Mg1 O7 S2 [P-1, #2] by r²SCAN -> shear modulus 21 GPa, elastic modulus 54 GPa
As1 F1 Mg2 [P21/m, #11] by r²SCAN -> shear modulus 33 GPa, elastic modulus 79 GPa
Cu6 Fe1 O8 [Fm-3m, #225] by r2SCAN+U+rVV10 -> shear modulus 39 GPa, elastic modulus 109 GPa
K3 O4 Sb1 [P2/c, #13] by r²SCAN -> shear modulus 21 GPa, elastic modulus 57 GPa
Fe2 Zn3 [I4/mmm, #139] by r²SCAN -> shear modulus 46 GPa, elastic modulus 122 GPa
Al2SiTe [I-42d] by r²SCAN -> shear modulus 33 GPa, elastic modulus 83 GPa
Ca2ZrO4 [Pbam] by r²SCAN -> shear modulus 74 GPa, elastic modulus 187 GPa
Fe1 K3 O3 [C2/m, #12] by r2SCAN+U -> shear modulus 19 GPa, elastic modulus 49 GPa
RbLiCdTe2 [I-4m2] by r2SCAN+rVV10 -> shear modulus 12 GPa, elastic modulus 30 GPa
Mn1 O6 Rb1 W1 Y1 [P21, #4] by r²SCAN -> shear modulus 35 GPa, elastic modulus 91 GPa
YAgHg2F8 [I422] by r²SCAN -> shear modulus 20 GPa, elastic modulus 56 GPa
Be1 Cd1 Ge2 P4 [I-4, #82] by r²SCAN -> shear modulus 51 GPa, elastic modulus 127 GPa
tetragonal KN3 by r²SCAN -> shear modulus 14 GPa, elastic modulus 35 GPa
Ag2MgGeO4 [Pc] by r²SCAN -> shear modulus 19 GPa, elastic modulus 53 GPa
Cu2 O3 Sr1 [Cmmm, #65] by r²SCAN -> shear modulus 52 GPa, elastic modulus 135 GPa
Cu1 Er2 O14 S2 Te2 [P-1, #2] by r2SCAN+U -> shear modulus 38 GPa, elastic modulus 94 GPa
Ir1 Si1 Zr1 [Pnma, #62] by r²SCAN -> shear modulus 120 GPa, elastic modulus 304 GPa
L10 MnIr [P4/mmm] by r²SCAN -> shear modulus 151 GPa, elastic modulus 369 GPa
Cd1 In1 P1 S1 [R3m, #160] by r²SCAN -> shear modulus 26 GPa, elastic modulus 68 GPa
F6 Ir1 Na1 [R-3, #148] by r²SCAN -> shear modulus 8 GPa, elastic modulus 20 GPa
Ba1 Cd1 O1 Se1 [Cmcm, #63] by r²SCAN -> shear modulus 22 GPa, elastic modulus 59 GPa
Cl5 K1 Na4 [R-3m, #166] by r2SCAN+rVV10 -> shear modulus 16 GPa, elastic modulus 40 GPa
Ra1 Si1 [Cmcm, #63] by r²SCAN -> shear modulus 19 GPa, elastic modulus 48 GPa
Eu3 O1 Pb1 [Pm-3m, #221] by r²SCAN -> shear modulus 38.6 GPa, elastic modulus 93 GPa
Co2 O8 Sr1 V2 [I41cd, #110] by r2SCAN+U -> shear modulus 45 GPa, elastic modulus 117 GPa
Al1 Cd1 Ga1 S4 [I-4, #82] by r2SCAN+rVV10 -> shear modulus 24 GPa, elastic modulus 60 GPa
Ag2MgSnSe4 [I-42m] by r2SCAN+rVV10 -> shear modulus 12 GPa, elastic modulus 33 GPa
Ba3 Cr1 O5 [I4/mcm, #140] by r²SCAN -> shear modulus 38 GPa, elastic modulus 99 GPa
Y2CTe [P63/mmc] by r²SCAN -> shear modulus 62 GPa, elastic modulus 151 GPa
fluorite-type PtGa2 [Fm-3m, #225] by r²SCAN -> shear modulus 24 GPa, elastic modulus 69 GPa
Li2CdGeSe4 [I-4] by r²SCAN -> shear modulus 15 GPa, elastic modulus 39 GPa
Co4InGe3 [R3] by r²SCAN -> shear modulus 70 GPa, elastic modulus 183 GPa